DFT results

Q: What does r²SCAN ΔSCF on r²SCAN+rVV10 geometries give for a C atom (in C5H8InO3; bonded to H and 2 C) of the adsorbed product of the step O-In(acac)2* + H2O → O-In(OH)(acac)* + Hacac (earlier: In(acac)3 binds at O-H and loses acac as Hacac) on amorphous InGaZnO4 surface with OH at an areal density of 6.9 nm⁻² (at a coverage of 0.86/nm²) (remark: not checked against measurements; one small patch, and a learned potential made the glass; the surface is metastable, as it has a lower form; the product may have lower forms)?
A: The core-level C 1s binding-energy shift (relative to C bonded to H and 2 C in gaseous In(acac)3) is -0.56 eV, the initial-state part of the C 1s shift (relative to C bonded to H and 2 C in gaseous In(acac)3) is 0.30 eV and the final-state (screening) part of the C 1s shift (relative to C bonded to H and 2 C in gaseous In(acac)3) is -0.86 eV.